Computed values

the reaction NH2* + O* → NH* + OH* on Al/Cu-terminated η2-CuAl(001) (axes b < c < a) was studied in r²SCAN+rVV10//rev-vdW-DF2 (remark: not checked against measurements), where its reaction energy at infinite separation of the adsorbed species equals 0.81 eV. The reaction O-Sb(OEt)2* + Se(SiMe3)2 → O-Sb(OEt)(Se(SiMe3))* + SiMe3(OEt) (ligand swap with a co-reactant; following O-H* + Sb(OEt)3 → O-Sb(OEt)2* + EtOH; the grafted Sb is bonded to one O of the surface) on silanol-terminated SiO₂(101) in the α-cristobalite structure, α_OH = 4.9 OH/nm² (single silanols only) (slab model with a 1.63 nm² lateral cell) was studied in RPBE//r²SCAN+rVV10 (remark: not checked against measurements; includes a rearrangement after desorption), where its effective energy barrier including the desorption step (largest climb from any state to any later state) equals 1.48 eV. Within r2SCAN, a Ga atom (bonded to 4 O; 3.48 Å from the defect) at an O vacancy holding one H (charge +1; as H on metal; the missing O was bonded to 2 Ga and 1 Zn; nearest metals Ga at 1.7 Å, Zn at 3.0 Å, Ga at 3.0 Å, Ga at 3.2 Å and Ga at 3.5 Å) in amorphous Ga-Zn oxide (Ga:Zn = 2:1) (remark: not checked against measurements; a learned potential made the glass; includes a lasting rearrangement of the glass; without the cell's charged background, about 0.2 eV higher per unit of positive charge; with the core hole its sign may differ) is found to have an initial-state Ga 1s core-level shift (CLS) from the mean Ga binding energy in the defect-free film of -0.04 eV and an initial-state Ga 1s core-level binding energy shift relative to the same atom in the defect-free structure of 0.07 eV. the gas-phase dissociative electron attachment e⁻ + CuCl(C2Me2) → Cu(C2Me2)⁻ (as loosely held pieces) + Cl (C2Me2: 2-butyne) was studied in CCSD(T)//ωB97X-D3(BJ) (remark: not checked against measurements), where its thermochemical threshold at 0 K equals 4.27 eV. CH₃CH(CH₃)OH(a) → CH₃CH(CH₂)OH(a) + H(a) on Ru(0001) precovered with 1.3 2,3-dimethylbutadiene/nm² (1.59 nm² cell, dmbd: 2,3-dimethylbutadiene) was studied in rev-vdW-DF2, where its transition-state C–H bond length for the bond being broken equals 1.53 Å, its modulus of the imaginary harmonic frequency of the transition structure on a rigid slab equals 1016 1/cm, its net charge on the adsorbate at the saddle point (Bader partitioning) equals -0.20 e and its ZPE correction to the forward barrier equals -0.18 eV. A Taᵢ center in BiSbTe₃ in P2/m, monoclinic (atomically ordered alloy) was studied in r²SCAN+rVV10 (remark: the spin is unsure; a lower state may be missing; this charge state isn't settled), where its μ_Ta in the PAW sphere at defect charge state q = +2 equals 0.51 Bohr magnetons and its μ_Ta in the PAW sphere at defect charge state q = +1 equals 0.86 Bohr magnetons. An O atom (bonded to 2 Ga and 1 Zn; 3.02 Å from the defect) (the higher in coupling of 2 such) at an O vacancy holding two H (charge 0; as two H on metals; the missing O was bonded to 2 Ga and 1 Zn; nearest metals Ga at 1.8 Å, Ga at 2.1 Å, Zn at 2.1 Å, Ga at 3.5 Å and Zn at 3.7 Å) in a-GaZnO (Ga:Zn = 1:1) was studied in HSE06 on r²SCAN geometries (remark: such values missed their lab check; a learned potential made the glass), where its nuclear quadrupole coupling constant C_Q of ¹⁷O equals 6.58 MHz. Within harmonic transition-state theory on rev-vdW-DF2, the reaction H2* → 2 H* on Si-terminated tetragonal WSi2(112) precovered with 8.0 Cl per nm² (1.24 nm² cell) (remark: this method missed its lab check on clean surfaces' barriers; the layer has a lower arrangement that the search missed; the surface itself rearranges; may include a further rebuilding of the surface; the saddle is mainly another motion than the bond's breaking) is found to have a log10 of the probability of reaction per impinging gas molecule at 300 °C, provided the layer does not block it of -6.9. one monolayer of SnGeTe₂ in the SnS structure type, oriented with Ge,Te above and Sn,Te below (with no polar displacement, on the polar form's lattice) was studied in PBEsol (remark: not checked against measurements), where its total energy minus that of the polar form equals 26.38 meV per 4-atom cell. the reaction Zr(CH3O)(MeCp)2(CH3)* + H* → Zr(MeCp)2(CH3)* + CH3OH* on Si-terminated ZrSi2(021) (axes c < a < b) was studied in harmonic transition-state theory on r²SCAN+rVV10//rev-vdW-DF2 (remark: the same calculation in rev-vdW-DF2 missed its lab check on barriers; only an estimate, as no saddle converged), where its log10 of the forward reaction rate per site in s⁻¹ at unit coverages and 200 °C equals -10.5, its log10 of the forward reaction rate per site in s⁻¹ at unit coverages and 300 °C equals -6.4, its log10 of the forward reaction rate per site in s⁻¹ at unit coverages and 400 °C equals -3.6 and its log10 of the reverse reaction rate per site in s⁻¹ at unit coverages and 300 °C equals 3.6. Within B2GP-PLYP-D3(BJ)//ωB97X-D3(BJ), the gas-phase dissociative electron attachment e⁻ + Zr(tBu)(OMe)3 → Zr(tBu)(OMe)2 + OCH3⁻ (remark: not checked against measurements) is found to have a thermochemical threshold at 0 K of 3.67 eV. Within HSE06, O on N's site with added H near the interface of Al2O3 on Al0.25Ga0.75N(0001) (3.6 Å into the Al0.25Ga0.75N from interface 1, the Ga face, (0001), of Al0.25Ga0.75N against Al2O3) (remark: one site in one model; the passivant doesn't stay bonded at the defect) is found to have a spin-only total magnetic moment of the supercell, charge state +1 of 1 Bohr magnetons and a largest atomic Hirshfeld spin population, on H, charge state +1 of 0.34 Bohr magnetons.